Computed values

DFT-PBEsol predicts that LiCuInAlTe4 [I-4] (+2% uniaxial strain along [110]) has a volume per atom of 29.5 Å³/atom. DD-r2SCANH gives GaCd₂AgTe₄ [I4̄2m] (+0.5% biaxial strain in the (001) plane) a calculated Eg (direct) of 1.512 eV. AM05+SOC predicts that D022 Pd₃V (+2% biaxial strain in the (001) plane) has a net magnetization of 0.13 μB/atom. DFT-PBEsol gives Sr2MgSb2 [Cmc21] an orientationally averaged effective hole mass (harmonic average) of 0.400 m0, a modulus of rigidity (Hill average) of 19.66 GPa, a Hill-averaged Young's modulus of 49.26 GPa, a VRH Poisson's ratio of 0.253 and a vL (polycrystal) of 3.651 km s⁻¹. SevenNet-l3i5 (machine-learned potential) gives Lu2SiO5 [C2/c] (remark: without LO-TO splitting) a highest optical phonon frequency at Γ of 773 cm⁻¹. DFT (LDA) gives In3PSb2 [P3m1] a N(E) within ~0.2 eV of EF of 0.057 states/eV per atom. DFT-PBEsol predicts that Mg2Rh [I4/mcm] (remark: without LO-TO splitting) has a highest optical phonon frequency at Γ of 327 cm⁻¹. r2SCAN+D3(BJ) predicts that VNb₃O₁₀ [Pm] (remark: without LO-TO splitting) has a highest optical phonon frequency at Γ of 999 cm⁻¹. DFT-r2SCAN predicts that HfSn₂SiO₈ [Cmm2] has an orientationally averaged effective hole mass (harmonic average) of 1.720 m0. DFT (LDA) gives AlWO₄ [C2/m] a calculated band gap of 1.03 eV. r2SCAN+rVV10 predicts that PbSnCa₄Te₆ [C2/m] (remark: doubtful: it includes the strain energy of another functional's geometry) has a ΔHf of -1.39 eV atom⁻¹. DFT-r2SCAN predicts that SnSi₃ [Cmcm] (on the lattice of GeSi3) has an average distance from each atom to its closest neighbor of 2.312 Å and a ⟨d⟩ from the Sn site to its 4 NNs of 2.477 Å. DFT-PBEsol gives AlCu₃S₄ [I4̄2m] (+1.5% uniaxial strain along [001]) a volume per atom of 17.5 Å³/atom. MACE-MPA-0 (machine-learned potential) gives Ba2TlInBr5Cl [P1] a modulus of rigidity (Hill average) of 3.55 GPa, a Hill-averaged Young's modulus of 9.83 GPa, a VRH Poisson's ratio of 0.385, a vL (polycrystal) of 2.209 km s⁻¹, a polycrystalline transverse sound velocity of 0.957 km s⁻¹ and a Debye temperature from elastic constants of 91.13 K. r2SCAN+SOC predicts that In₂Ta [P4/mmm] has a N(E) within ~0.4 eV of EF of 0.388 states/eV per atom. AM05 predicts that WPd4 [R-3m] has a volume per atom of 14.7 Å³/atom.